Task: estimate the r²SCAN result for a (110) film of Al2Se3 (about 7 Å thick, with Te for the outermost Se).
Answer: ionization potential 5.88 eV

Task: estimate the r²SCAN result for a (110) slab of ZnAgAuPt (No. 99) (film thickness 6.1 Å).
Answer: mean distance to the nearest neighbour 2.646 Å, distance between the film's outermost nuclei 4.419 Å and shortest distance between two atoms 2.491 Å